Calculated properties

crystal & system & theory & remark & quadrupole coupling C_Q of ¹⁷O [MHz] \\
\hline
InGaZnO$_4$ in a low-density amorphous state at 5.53 g/cm³ & O atom (bonded to 1 In and 2 Ga; 3.63 Å from the defect) at an O vacancy holding two H (charge +2; as one H on metal and a hydroxyl; the missing O was bonded to 2 In and 2 Zn; nearest metals In at 1.9 Å, In at 2.1 Å, Zn at 2.4 Å, Zn at 3.1 Å and Ga at 3.6 Å) & HSE06 on r2SCAN geometries & such values missed their lab check; a learned potential made the glass & 5.97 \\